1. chalcopyrite BeSiAs₂, temperature: 300: DFT-PBEsol lattice thermal conductivity enhancement on complete isotopic purification at room temperature (PBEsol) 0.8 %
2. 3R-copper(I) aluminate, temperature: 300: DFT-PBEsol lattice thermal conductivity enhancement on complete isotopic purification at room temperature (PBEsol) 1.4 %
3. ordered Ge₀.₇₅Si₀.₂₅ in I-42d, no. 122, temperature: 300: DFT-PBEsol lattice thermal conductivity enhancement on complete isotopic purification at room temperature (PBEsol) 11.2 %